Q: What does revTPSS give for Li2TaNbO6 (space group Amm2) (+1% biaxial strain in the (001) plane, other dimensions held)?
A: The E(ε) − E(0) is 1.412 meV/atom and the mean in-plane normal stress in the tension-positive convention is 1.907 GPa.